DFT results

Formula & System & Method & Remark & Bond distance R(O–H) [Å] & Bond distance R(O–Hf) [Å] & Height relative to the topmost heavy atom of the surface before adsorption [Å] \\
\hline
amorphous SiO₂ bearing 4.1 OH groups per square nanometer & O atom (in ClHHfO; bonded to H and Hf) of the adsorbed product of the step (O)2HfCl2* + H2O → (O)2HfCl(OH)* + HCl (earlier: HfCl4 binds at O-H and loses Cl as HCl, then the grafted group loses Cl as HCl to another O-H), adsorption density 0.69 nm⁻² & r2SCAN+rVV10 & one small patch, and a learned potential made the glass; the surface is metastable, as it has a lower form; the product may have lower forms & 0.96 & 1.90 & 2.3 \\